r2SCAN gives BaAl2Ge2 (Pnma) an average Ba Bader charge of 1.28 e, an average Al Bader charge of 1.61 e and an average Ge Bader charge of -2.25 e. r2SCAN gives Ba3 In1 Rh2 (P21/c) an average Ba Bader charge of 1.04 e, an average Rh Bader charge of -1.45 e and an average In Bader charge of -0.20 e.